Calculated properties

| crystal | space group | system | method | result | measured |
|---|---|---|---|---|---|
| rhombohedral Ni3Mg2O8 | R-3m, rhombohedral | no spin | r2SCAN+U | atomic volume 10.3 A^3/atom | - |
| trigonal manganous fluoride | P-31m, trigonal | - | r2SCAN+U+rVV10 | formation energy -2.91 eV/atom | MnF2 (P42/mnm): formation enthalpy -189 kcal/mol (single crystal, 298 K) |
| triclinic Li2B3H11 | P1, triclinic | - | PBE | ρ 0.55 g/cm3; cohesive energy of the solid 3.18 eV/atom | - |
| BiHfTaS6 | R3 | - | r2SCAN+rVV10 | formation energy -1.12 eV/atom | - |
| monoclinic CoCs2O3 | C2/m, monoclinic | bands: r2scan | constrained RPA (on r2SCAN's bands without spin) | partially screened Coulomb interaction U of the frontier d bands (cRPA) 4.2 eV; cRPA Hund's coupling J for the frontier d bands 0.33 eV; cRPA U/W ratio of the frontier d bands 1.63; ion-to-ion electron-transfer cost over the orbitals' spread due to hopping 2.97 | - |
| monoclinic Ta3Cs2I9 | C2/m, monoclinic | - | rev-vdW-DF2 | formation energy -0.77 eV/atom | - |
| cubic Ir3Y4 | I-43d, cubic | - | r2SCAN | ρ 9.86 g/cm3; cohesive energy of the solid 6.18 eV/atom; N(E_F) 0.47 per eV per atom | - |
| orthorhombic VTaN3 | Pnma, orthorhombic | - | r2SCAN | largest atom-resolved magnetic moment 0.52 μB; magnetic polarization J 0.00 T; spin polarization ratio at the Fermi energy (absolute value) 0.0 %; energy advantage of parallel spin alignment over the best alternative arrangement -10 meV per magnetic atom | - |